Simulation summary

Compound & Case & Method & Remark & Result \\
\hline
gas-phase reaction [Bi(OH)3]2 → 2 Bi(OH)3 & - & PBE0-D3(BJ) & not checked against measurements & dissociation enthalpy at 298 K 83.2 kJ mol⁻¹; ΔS(298 K, 1 bar) for the reaction 188 J/(mol K) \\
gas-phase reaction Cu2(iPr-amd)2 → 2 Cu(iPr-amd) & iPr-amd: N,N'-diisopropylacetamidinate & RPBE//PBE0-D3(BJ) & not checked against measurements & enthalpy of dissociation at 298 K 326.9 kJ mol⁻¹ \\
gas-phase reaction [Sb(OH)3]2 → 2 Sb(OH)3 & - & ωB97M-V//PBE0-D3(BJ) & not checked against measurements & dissociation enthalpy at 298 K 69.5 kJ mol⁻¹; Gibbs free energy change of the reaction at 298 K and 1 bar 6 kJ mol⁻¹; Gibbs free energy change of the reaction at 500 K and 1 bar -38 kJ mol⁻¹; Gibbs free energy change of the reaction at 700 K and 1 bar -81 kJ mol⁻¹ \\
the gas-phase reaction [AlMe2I]2 → 2 AlMe2I & - & ωB97M-V//PBE0-D3(BJ) & - & dissociation enthalpy at 298 K 113.8 kJ mol⁻¹; Gibbs free energy change of the reaction at 298 K and 1 bar 56 kJ mol⁻¹; Gibbs free energy change of the reaction at 500 K and 1 bar 17 kJ mol⁻¹; Gibbs free energy change of the reaction at 700 K and 1 bar -21 kJ mol⁻¹ \\
gas-phase reaction [Cu(OtBu)]2 → 2 Cu(OtBu) & - & CCSD(T)//PBE0-D3(BJ) & not checked against measurements & dissociation enthalpy at 298 K 257.0 kJ mol⁻¹ \\
gas-phase reaction [Sc(NCO)3]2 → 2 Sc(NCO)3 & - & r2SCAN-D4//PBE0-D3(BJ) & not checked against measurements & dissociation enthalpy at 298 K 214.7 kJ mol⁻¹ \\
gas-phase reaction [Mg(SiMe3)2]2 → 2 Mg(SiMe3)2 & - & ωB97M(2)//PBE0-D3(BJ) & not checked against measurements & dissociation enthalpy at 298 K 63.3 kJ mol⁻¹ \\
the gas-phase reaction [Ba(NMe2)2]2 → 2 Ba(NMe2)2 & - & CCSD(T)//PBE0-D3(BJ) & not checked against measurements & dissociation enthalpy at 298 K 227.5 kJ mol⁻¹ \\
the gas-phase reaction [MoOF4]2 → 2 MoOF4 & - & PBE0-D3(BJ) & not checked against measurements & dissociation enthalpy at 298 K 42.2 kJ mol⁻¹; ΔS(298 K, 1 bar) for the reaction 169 J/(mol K) \\
the gas-phase reaction [NbMe5]2 → 2 NbMe5 & - & ωB97M-V//PBE0-D3(BJ) & not checked against measurements; the dimer is a loose pair & dissociation enthalpy at 298 K 12.9 kJ mol⁻¹; Gibbs free energy change of the reaction at 298 K and 1 bar -33 kJ mol⁻¹; Gibbs free energy change of the reaction at 500 K and 1 bar -69 kJ mol⁻¹; Gibbs free energy change of the reaction at 700 K and 1 bar -104 kJ mol⁻¹ \\
the gas-phase reaction [Mg(OtBu)2]2 → 2 Mg(OtBu)2 & - & ωB97M-V//PBE0-D3(BJ) & not checked against measurements & dissociation enthalpy at 298 K 299.9 kJ mol⁻¹; Gibbs free energy change of the reaction at 298 K and 1 bar 242 kJ mol⁻¹; Gibbs free energy change of the reaction at 500 K and 1 bar 199 kJ mol⁻¹; Gibbs free energy change of the reaction at 700 K and 1 bar 158 kJ mol⁻¹ \\
gas-phase reaction [Ga(OiPr)]2 → 2 Ga(OiPr) & - & r2SCAN-D4//PBE0-D3(BJ) & not checked against measurements & dissociation enthalpy at 298 K 126.1 kJ mol⁻¹ \\
gas-phase reaction [InH2Cl]2 → 2 InH2Cl & - & r2SCAN-D4//PBE0-D3(BJ) & not checked against measurements & dissociation enthalpy at 298 K 135.3 kJ mol⁻¹ \\
gas-phase reaction [WBr5]2 → 2 WBr5 & - & PBE0-D3(BJ) & not checked against measurements; a ground state's spin is unsure; spin-orbit coupling is treated only roughly & dissociation enthalpy at 298 K 65.9 kJ mol⁻¹; ΔS(298 K, 1 bar) for the reaction 203 J/(mol K) \\
gas-phase reaction [Ag(Me-amd)]2 → 2 Ag(Me-amd) & Me-amd: N,N'-dimethylacetamidinato & CCSD(T)//PBE0-D3(BJ) & not checked against measurements & dissociation enthalpy at 298 K 319.2 kJ mol⁻¹ \\
the gas-phase reaction Rh2Cl2(CO)4 → 2 RhCl(CO)2 & - & rev-vdW-DF2//PBE0-D3(BJ) & not checked against measurements & enthalpy of dissociation at 298 K 212.5 kJ mol⁻¹ \\